DFT results

amorphous gallium zinc oxide with an atomic Ga:Zn ratio of 1:2, O atom (bonded to 2 Ga and 1 Zn; 2.74 Å from the defect) at an O vacancy (charge +2; the missing O was bonded to 1 Ga and 2 Zn; nearest metals Zn at 1.7 Å, Ga at 2.6 Å, Zn at 3.1 Å, Zn at 3.2 Å and Ga at 3.3 Å) by r2SCAN meta-GGA (remark: not checked against measurements; a learned potential made the glass; without the cell's charged background, about 0.2 eV higher per unit of positive charge; with the core hole its sign may differ) → O 1s binding energy shift in the initial-state approximation, relative to the O mean in the pristine film 0.17 eV, O 1s BE shift (initial state only, same atom, defective minus pristine) 0.21 eV
amorphous Ga-Zn oxide (Ga:Zn = 2:1), O atom (bonded to 3 Ga; 2.15 Å from the defect) at interstitial H (charge +1; as a hydroxyl; nearest metals Ga at 2.4 Å, Zn at 2.5 Å, Zn at 2.6 Å, Ga at 2.8 Å and Ga at 3.1 Å) by r2SCAN meta-GGA (remark: not checked against measurements; a learned potential made the glass; without the cell's charged background, about 0.2 eV higher per unit of positive charge; with the core hole its sign may differ) → O 1s binding energy shift in the initial-state approximation, relative to the O mean in the pristine film 1.09 eV, O 1s BE shift (initial state only, same atom, defective minus pristine) 0.28 eV
amorphous indium zinc oxide with an atomic In:Zn ratio of 2:1, O atom (bonded to 3 In and 1 Zn; 2.99 Å from the defect) at two interstitial H from a split H2 (charge 0; as one H on metal and a hydroxyl; the metals nearest to either H are Zn at 1.6 Å, Zn at 2.4 Å, In at 2.5 Å, Zn at 2.6 Å and In at 2.7 Å) by r2SCAN meta-GGA (remark: not checked against measurements; a learned potential made the glass; with the core hole its sign may differ) → O 1s binding energy shift in the initial-state approximation, relative to the O mean in the pristine film -0.20 eV, O 1s BE shift (initial state only, same atom, defective minus pristine) 0.06 eV
amorphous gallium zinc oxide with an atomic Ga:Zn ratio of 1:1, O atom (bonded to 1 Ga and 2 Zn; 3.11 Å from the defect) at an O vacancy holding one H (charge -1; as H on metal; the missing O was bonded to 2 Ga and 1 Zn; nearest metals Ga at 1.8 Å, Ga at 1.8 Å, Zn at 2.4 Å, Zn at 3.0 Å and Zn at 3.3 Å) by r2SCAN meta-GGA (remark: not checked against measurements; a learned potential made the glass; metals trap two of the electrons; without the cell's charged background, about 0.2 eV higher per unit of positive charge; with the core hole its sign may differ) → O 1s binding energy shift in the initial-state approximation, relative to the O mean in the pristine film -0.82 eV, O 1s BE shift (initial state only, same atom, defective minus pristine) -0.51 eV
amorphous gallium zinc oxide with an atomic Ga:Zn ratio of 5:1, O atom (bonded to 2 Ga and 1 Zn; 3.45 Å from the defect) at an O vacancy (charge +2; the missing O was bonded to 3 Ga; nearest metals Ga at 1.5 Å, Ga at 2.0 Å, Ga at 2.8 Å, Ga at 3.0 Å and Ga at 3.4 Å) by r2SCAN meta-GGA (remark: not checked against measurements; a learned potential made the glass; without the cell's charged background, about 0.2 eV higher per unit of positive charge; with the core hole its sign may differ) → O 1s binding energy shift in the initial-state approximation, relative to the O mean in the pristine film -0.24 eV, O 1s BE shift (initial state only, same atom, defective minus pristine) -0.24 eV
amorphous InGaZnO_x (In/Ga/Zn molar ratio 3/2/1), O atom (bonded to 2 In, 1 Ga and 1 Zn; 3.06 Å from the defect) at an O vacancy holding one H (charge -1; as H on metal; the missing O was bonded to 1 In, 2 Ga and 1 Zn; nearest metals Ga at 1.8 Å, Ga at 2.2 Å, In at 2.5 Å, Ga at 3.0 Å and Zn at 3.2 Å) by r2SCAN meta-GGA (remark: not checked against measurements; a learned potential made the glass; it may ionize in a larger cell; metals trap two of the electrons, and in HSE06 such forms are almost never as stable as charge +1; includes a lasting rearrangement of the glass; without the cell's charged background, about 0.2 eV higher per unit of positive charge; with the core hole its sign may differ) → O 1s binding energy shift in the initial-state approximation, relative to the O mean in the pristine film 0.13 eV, O 1s BE shift (initial state only, same atom, defective minus pristine) -0.28 eV
amorphous indium gallium oxide with an atomic In:Ga ratio of 1:2, O atom (bonded to 3 In; 3.44 Å from the defect) at an O vacancy holding one H (charge -1; as H on metal; the missing O was bonded to 1 In and 2 Ga; nearest metals Ga at 1.5 Å, In at 1.6 Å, Ga at 2.3 Å, Ga at 3.3 Å and In at 3.4 Å) by r2SCAN meta-GGA (remark: not checked against measurements; a learned potential made the glass; metals trap two of the electrons, and in HSE06 such forms are almost never as stable as charge +1; without the cell's charged background, about 0.2 eV higher per unit of positive charge; with the core hole its sign may differ) → O 1s binding energy shift in the initial-state approximation, relative to the O mean in the pristine film -0.78 eV, O 1s BE shift (initial state only, same atom, defective minus pristine) -0.26 eV
amorphous InGaZnO_x (In/Ga/Zn molar ratio 1/3/6), O atom (bonded to 1 In, 1 Ga and 2 Zn; 2.79 Å from the defect) at interstitial H (charge -1; as H on metal; nearest metals Zn at 1.6 Å, Zn at 1.8 Å, Ga at 2.5 Å, Zn at 3.1 Å and In at 3.2 Å) by r2SCAN meta-GGA (remark: not checked against measurements; a learned potential made the glass; usually not the lowest form at this charge; without the cell's charged background, about 0.2 eV higher per unit of positive charge; with the core hole its sign may differ) → O 1s binding energy shift in the initial-state approximation, relative to the O mean in the pristine film 0.10 eV, O 1s BE shift (initial state only, same atom, defective minus pristine) -0.02 eV